Calculated properties

- adsorbate-free anatase TiO₂(101), ordered monolayer of the sulfonic acid C6H6O3S (R-SO3H → RSO3* + H*, R = phenyl, H* on a surface anion), areal density 2.58 nm⁻², 1-molecule supercell: BEEF-vdW on rev-vdW-DF2 geometries (remark: this kind of calculation missed its lab check; such changes were mostly too negative) change in work function on coating (the step in the vacuum level, with no band bending) -1.40 eV
- NH₃-facilitated water attack on cluster-modeled SiO₂ (SiF₃-OSiH₃) with Si-O bond rupture in an aqueous medium, 3 extra explicit H2O, [etchant] = 1 M, associative pathway: B3LYP-D4/C-PCM (remark: this method missed its lab check) Gibbs energy rise at 25 °C (between the two points that set ωB97M-V's barrier) 62.8 kJ/mol
- Si-terminated HfSi(210) slab with O₂ adsorbed (bulk axes b < c < a): rev-vdW-DF2 (remark: this method missed its lab check on binding energies; some starts fell apart, so it may be short-lived) harmonic free energy of adsorption at 10 Pa (200 °C) -1.69 eV, harmonic free energy of adsorption at 10 Pa (300 °C) -1.45 eV, harmonic free energy of adsorption at 10 Pa (400 °C) -1.21 eV
- Si₂H₆(ads) → SiH₃SiH₂(ads) + H(ads) on Ni-terminated δ-Ni₂Si(100) (axes b < a < c): harmonic transition-state theory on r2SCAN+rVV10//rev-vdW-DF2 (remark: the same calculation in rev-vdW-DF2 missed its lab check on barriers; it probably has a faster way to split) log10 of the forward rate constant in s⁻¹ (200 °C) 13.0, log10 of the forward rate constant in s⁻¹ (300 °C) 13.1, log10 of the forward rate constant in s⁻¹ (400 °C) 13.1, log10 of the reaction probability per collision from the gas (300 °C) 0.0
- amorphous In-Ga-Zn oxide (In:Ga:Zn = 1:3:6), O atom (bonded to 4 Zn at 1.92 to 2.03 Å), defect-free, quenched sample 2: DFT (r2SCAN) (remark: such values missed their lab check; a learned potential made the glass) quadrupole coupling C_Q of ¹⁷O 1.63 MHz, field-gradient asymmetry η 0.32
- t-Hf₀.₅Zr₀.₅O₂ (101) slab in vacuum (P42/nmc, 3 cation layers), Miller indices referred to a 3.6 × 3.6 × 5.2 Å cell, alternating Hf and Zr planes, 4 H₂O adsorbed per 45 Å² cell on each surface: HSE06 on r2SCAN+rVV10 geometries (remark: the same calculation in r2SCAN+rVV10 missed its lab check; it may have no barrier to the lower form; only metastable) surface energy (mean of both faces, relative to the crystal and free H2O at 0 K) -0.20 J/m2, energy change from the bare film (per H2O taken up, negative if favorable) -0.958 eV
- m-ZrO₂(010) with TiN(001) top and bottom electrodes and 5.5 additional O atoms per nm², O atom (bonded to 1 Ti at 1.98 Å and 2 Zr at 2.04 to 2.17 Å; 2.5 Å from the defect's centre; 1.9 Å into the monoclinic ZrO2(010) from the electrode's outer plane) at an O vacancy (2.0 Å into the monoclinic ZrO2(010) from the electrode's outer plane) in a stack: r2SCAN ΔSCF (remark: atoms' shifts narrowly missed their lab check; one small model of the interface; includes a wider rearrangement of the stack; atoms move off their sites; the defect has rebonded away from its first site; the oxide's binding energies are probably too high) core-level O 1s binding energy (from the Fermi level, calibrated to one measured line) 530.40 eV
- the gas-phase dissociative electron attachment e⁻ + W(O)Me → WO⁻ + CH3: r2SCAN-D4//ωB97X-D3(BJ) (remark: not checked against measurements) thermochemical threshold energy at 0 K 1.83 eV
- ferroelectric orthorhombic phase of ZrO₂ with 6.25% Si on cation sites, the dopants filling neighbouring cation layers perpendicular to [010] one after another, unstressed, Zr₃₀Si₂O₆₄ simulation cell, polarization switching of 32 f.u. along the lowest unconstrained path identified: r2SCAN+rVV10 volume per cation site (at the transition state) 33.64 Å³, computed band gap (at the transition state) 4.42 eV
- gas-phase dissociative ionization e⁻ + AuMe(CNMe) → AuMe⁺ + CNMe + 2 e⁻, CNMe: methyl isocyanide: ωB97M-V//ωB97X-D3(BJ) (remark: not checked against measurements) thermochemical threshold energy at 0 K 11.01 eV
- gas-phase reaction HfCp2Cl2 + HOSiH2OSiH2OH → Hf(OSiH2OSiH2OH)Cp2Cl + HCl, path: proton relay through the neighboring OH; second reactant: a molecular model of a pair of neighbouring silanols; surface modeled: silica: ωB97M-V//ωB97X-D3(BJ) (remark: not checked against measurements; the direct proton transfer may be lower) activation enthalpy at 298 K (from separated reactants, singlet path) 11.0 kJ/mol
- ZrO₂ (polar orthorhombic Pca2₁) doped with Sc on 6.25% of the cation sublattice and charge-balanced by vacancies on 1.56% of O sites, film orientation (111), biaxial strain +1%, one Zr₃₀Sc₂O₆₃ SQS, switching path: uniform, via Pbcm, oxygen through the cation planes: DFT (r2SCAN) (remark: not checked against measurements) switching barrier 150.0 meV per formula unit, energy of the reversed state relative to the start, with the dopants left in place -1.0 meV per formula unit, spontaneous polarization (half the charge switched along c) 69.1 μC/cm²
- gas-phase reaction Ru(tmm)(CO)2 + Si(OOH)(OSiH3)3 → RuH(OOSi(OSiH3)3)(tmm)(CO)2, second reactant: a molecular model of a hydroperoxide; surface modeled: silica; tmm: trimethylenemethane: transition-state theory with Eckart tunneling on PBE0-D3(BJ)//ωB97X-D3(BJ) (remark: not checked against measurements; the pair has a much lower bound form, so the molecule may stay on the site instead) log10 of the rate constant in cm³ molecule⁻¹ s⁻¹ (100 °C, high-pressure limit) -23.8, log10 of the rate constant in cm³ molecule⁻¹ s⁻¹ (200 °C, high-pressure limit) -22.4, log10 of the rate constant in cm³ molecule⁻¹ s⁻¹ (300 °C, high-pressure limit) -21.5, log10 of the rate constant in cm³ molecule⁻¹ s⁻¹ (400 °C, high-pressure limit) -20.8
- Al(CH₃)BrCl(ads) → Al(CH₃)Br(ads) + Cl(ads) on Al₃Sc(111) with mixed Al/Sc termination: rev-vdW-DF2 (remark: this method missed its lab check) activation barrier from the adsorbed reactant 0.15 eV, energy of the transition state relative to the gas-phase reactant -1.71 eV
- gaseous Pd(OAc)2: ωB97M-V//PBE0-D3(BJ) ground-state spin multiplicity 1
- β-Ga₂O₃ in C2/m, Cu interstitial defect: hybrid DFT (HSE06) (remark: a lower state may be missing; this method missed its lab check) lowest stable charge 0.00 e